Computed values

Pb2HfZrO6 (P4mm)
functional: SCAN
remark: doubtful: it includes the strain energy of another functional's geometry
energy of mixing from PbHfO3 and PbZrO3 in the P4mm structure: 0.699 meV/atom